DFT (PBE) run on HfZr2CN2 [P-3m1, trigonal] finished: calculated energy gap = 0.0 eV